PBE predicts that the (010) face of alpha-lead fluoride (t_film = 5.8 Å) has an ionization energy of 5.80 eV.